When the gas-phase reaction GaCl2(OiPr) → GaHCl2 + Me2CO is calculated with transition-state theory on ωB97M(2)//PBE0-D3(BJ) (remark: not checked against measurements), the log10(k∞/s⁻¹) at 200 °C is -1.0, the log10(k∞/s⁻¹) at 300 °C is 1.5 and the log10(k∞/s⁻¹) at 400 °C is 3.2.
When the gas-phase reaction SiF3(NEt2) → SiF3(NHEt) + C2H4 is calculated with transition-state theory on ωB97M-V//PBE0-D3(BJ) (remark: not checked against measurements), the log10(k∞/s⁻¹) at 200 °C is -21.2, the log10(k∞/s⁻¹) at 300 °C is -15.1 and the log10(k∞/s⁻¹) at 400 °C is -10.8.
We ran transition-state theory on PBE0-D3(BJ) on the gas-phase reaction ZnCl(NEt2) → ZnHCl + EtN=CHMe (remark: not checked against measurements) and found that its log10(k∞/s⁻¹) at 200 °C is -6.1, its log10(k∞/s⁻¹) at 300 °C is -2.6 and its log10(k∞/s⁻¹) at 400 °C is -0.2.
We ran transition-state theory on ωB97M-V on the gas-phase reaction Li(OiPr) → LiH + Me2CO (remark: not checked against measurements; the saddle lies below the separated products) and found that its log10(k∞/s⁻¹) at 200 °C is -2.9, its log10(k∞/s⁻¹) at 300 °C is 0.6 and its log10(k∞/s⁻¹) at 400 °C is 3.1.
We ran transition-state theory on PBE0-D3(BJ) on the gas-phase reaction SiF3(NHMe) → SiHF3 + HN=CH2 (remark: not checked against measurements) and found that its log10(k∞/s⁻¹) at 200 °C is -24.7, its log10(k∞/s⁻¹) at 300 °C is -18.1 and its log10(k∞/s⁻¹) at 400 °C is -13.5.
When the gas-phase reaction HfCl3(NiPr2) → HfCl3(NHiPr) + propene is calculated with transition-state theory on PBE0-D3(BJ) (remark: not checked against measurements), the log10(k∞/s⁻¹) at 200 °C is -16.2, the log10(k∞/s⁻¹) at 300 °C is -10.9 and the log10(k∞/s⁻¹) at 400 °C is -7.1.
When the gas-phase reaction InMe2Et → InHMe2 + C2H4 is calculated with transition-state theory on r2SCAN-D4//PBE0-D3(BJ) (remark: not checked against measurements), the log10(k∞/s⁻¹) at 200 °C is -3.4, the log10(k∞/s⁻¹) at 300 °C is -0.7 and the log10(k∞/s⁻¹) at 400 °C is 1.3.
We ran transition-state theory on PBE0-D3(BJ) on the gas-phase reaction Hf(OMe)3(OiPr) → HfH(OMe)3 + Me2CO (remark: not checked against measurements; the saddle lies below the separated products) and found that its log10(k∞/s⁻¹) at 200 °C is -7.8, its log10(k∞/s⁻¹) at 300 °C is -4.1 and its log10(k∞/s⁻¹) at 400 °C is -1.5.
We ran transition-state theory on ωB97M(2)//PBE0-D3(BJ) on the gas-phase reaction AlMe2(NEtMe) → AlHMe2 + MeN=CHMe (remark: not checked against measurements; the saddle lies below the separated products) and found that its log10(k∞/s⁻¹) at 200 °C is -4.1, its log10(k∞/s⁻¹) at 300 °C is -1.1 and its log10(k∞/s⁻¹) at 400 °C is 1.1.
When the gas-phase reaction BCl2(NEt2) → BHCl2 + EtN=CHMe is calculated with transition-state theory on PBE0-D3(BJ) (remark: not checked against measurements), the log10(k∞/s⁻¹) at 200 °C is -13.4, the log10(k∞/s⁻¹) at 300 °C is -8.7 and the log10(k∞/s⁻¹) at 400 °C is -5.3.
We ran transition-state theory on ωB97M(2)//PBE0-D3(BJ) on the gas-phase reaction GeH3(NEt2) → GeH4 + EtN=CHMe (remark: not checked against measurements) and found that its log10(k∞/s⁻¹) at 200 °C is -21.7, its log10(k∞/s⁻¹) at 300 °C is -15.5 and its log10(k∞/s⁻¹) at 400 °C is -11.2.
We ran transition-state theory on PBE0-D3(BJ) on the gas-phase reaction Sn(NEt2)4 → SnH(NEt2)3 + EtN=CHMe (remark: not checked against measurements) and found that its log10(k∞/s⁻¹) at 200 °C is -9.7, its log10(k∞/s⁻¹) at 300 °C is -5.7 and its log10(k∞/s⁻¹) at 400 °C is -2.9.